MACE-MPA-0 (machine-learned potential) gives Zn substituting for Cd in CdAs2 (I4122) (1 in 8) a substitution energy of 0.07 eV.
r2SCAN+rVV10 predicts that Fe on the W site (site 1 of 3) in W2SeTe3 (P-6m2) (substituted fraction x = 1/12) has a net spin moment of the cell of 2.092 μB and a largest spin moment on one atom of 3.465 μB.
DFT-r2SCAN gives K2H2FeOF5 (C2/c) a lattice constant a of 9.720 Å, a lattice constant b of 7.893 Å and a lattice constant c of 7.846 Å.
HSE03 gives a (110) thin film of CdO (≈11 Å thick, Cd → Zn substitution at the outermost Cd sites) a calculated smallest direct gap of 1.909 eV.
DFT-r2SCAN gives F substituting for O (site 2 of 8) in Ga3AlSiO8 (Cm) (1 in 16) a substitution energy of 1.96 eV.
DFT-HSE06 predicts that SnSiGe2 (P-4m2) has a calculated widest gap near the Fermi level of 0.446 eV and a calculated gap between filled and empty levels of 0.446 eV.
r2SCAN+D3(BJ)-ATM gives S on the Se site in a sheet of HgTeSe2 (substituted fraction x = 1/24) a substitution energy of -0.02 eV.
DFT-HSE06 gives a (10-10)-oriented Sc3Ir2Co surface (P-3m1) (11.6 Å thick) (remark: doubtful) a work function of 3.30 eV.
DFT-PBEsol predicts that Nb4Mn5Al (P4/mmm) has a density of states within about 0.2 eV of the Fermi level of 0.865 states/eV per atom, a spin polarisation near the Fermi level of -51.32 %, a shear modulus (Hill average) of 87.51 GPa, a Young's modulus (Hill average) of 231.8 GPa, an elastic constant C11 of 391.3 GPa and an elastic constant C12 of 134.0 GPa.
PET-MAD-S 1.6 (machine-learned potential) predicts that a neutral Au monovacancy (14-fold site) in Au10Zn2Bi (P-1) (vs. pure elements, 26 atoms/cell) has a formation energy of 0.24 eV.
DFT-HSE06 gives a (111)-oriented MnIr3 surface (Pm-3m) (8.7 Å thick) a density of states within about 0.2 eV of the Fermi level of 0.694 states/eV per atom, a spin polarisation near the Fermi level of 11.88 % and a largest spin moment on one atom of 4.379 μB.
HSEsol predicts that a neutral Ir vacancy (4-fold site) in Y2Ir3PtSi4 (P-4m2) (30-atom cell) has a density of states within about 0.4 eV of the Fermi level of 0.351 states/eV per atom.
MACE-MPA-0 (machine-learned potential) predicts that Th2CuAgAs2O2 (P-4m2) has an energy of mixing from ThCuAsO and ThAgAsO in the P4/nmm structure of 19.27 meV/atom.
DFT-r2SCAN predicts that a (11-20)-oriented RhCo2Al4 surface (R-3m) (10.2 Å thick) has a work function of 4.76 eV.
SevenNet-0 (machine-learned potential) gives SrRh2As2 (I4/mmm) a volume of 20.8 Å³/atom.
HISS predicts that a (110)-oriented Y3PdCu2 surface (P4/mmm) (4.9 Å thick) has a calculated band gap of 0.00 eV.
DFT-r2SCAN gives InNbO4 (C2/m) a formation energy of -2.47 eV/atom.
HISS+SOC gives the (101) surface of Ba4SnP (P4/mmm) (13.7 Å film) a density of states within about 0.2 eV of the Fermi level of 0.530 states/eV per atom.
DFT-HSE06 gives Sb on the C site in AcCN2F (P2_1/m) (substituted fraction x = 1/6) a substitution energy of 5.24 eV.
DFT-PBEsol gives a (100)-oriented SrMg2Zn2 surface (I4/mmm) (13.3 Å thick) a work function of 3.40 eV.
DFT-PBEsol predicts that a neutral Ni monovacancy (site 3 of 3) in Ni7Sn (P-6m2) (24-atom simulation cell, Ni-rich chemical potentials) has a formation energy of 1.12 eV.
HSEsol gives Cu7In6 (R-3m) a density of states within about 0.4 eV of the Fermi level of 0.250 states/eV per atom.
DFT-HSE06 gives a (0001)-oriented Ni2Sn3 surface (R-3c) (10.9 Å thick) (remark: doubtful: it includes the strain energy of another functional's geometry) a surface energy of 1.44 J/m2.
HSE06+D3 predicts that PbTiO3 (P2_1/m) has a density of 7.340 g/cm³, a mean distance to the nearest neighbour of 1.978 Å, a lattice constant a of 6.882 Å, a lattice constant b of 3.098 Å, a lattice constant c of 7.119 Å and a β of the conventional cell of 115.4 °. Measurements on PbTiO3 (P4mm) find a density of 7.9 g/cm³ (single crystal).